formula; symmetry; system; functional; remark; result
tetragonal lead titanate; P4mm; Ca dopant on a Ti site; DD-RSH-CAM; -; "distance from the Ca atom to its nearest neighbour, O (charge 0) 2.22 Å; displacement of the Ca atom from the lattice site (charge 0) 0.08 Å; distance from the Ca atom to its nearest neighbour, O (charge -2) 2.18 Å; displacement of the Ca atom from the lattice site (charge -2) 0.15 Å"
single Nb adatom on suspended graphene containing a divacancy with its 4 edge atoms alternately replaced by N and O; -; saddle-point geometry for through-sheet diffusion; r²SCAN+rVV10; the spin state depends on the k-mesh; "Hirshfeld moment of Nb 1.60 μB; net spin moment 1.99 μB"
bare AlN (10-10) substrate; -; "Cl atom (in Cl2HSi; bonded to Si, and to Al of the surface) of reacted SiHCl3 (split into Cl2HSi (on Al and N) and Cl (on Al)), adsorbed at a surface density of 1.08 × 10¹⁴ per cm²"; PBEsol ΔSCF on r²SCAN+rVV10 geometries; "its lab check passed, but had no case like this; other products may be lower"; core-level Cl 2p3/2 binding energy (from the vacuum level of the adsorbate-free surface, calibrated to one measured line) 205.22 eV
Au (gold); Fm-3m; B hopping between interstitial positions, P_B2H6 = P_H2 = 1 bar, hypothetical dilute solution with compound formation suppressed; r²SCAN + harmonic transition-state theory; this method missed its lab check on diffusivities; "log10 of the permeability in atoms/(m s) (100 °C) -5.1; log10 of the permeability in atoms/(m s) (400 °C) 9.7; log10 of the permeability in atoms/(m s) (800 °C) 16.7"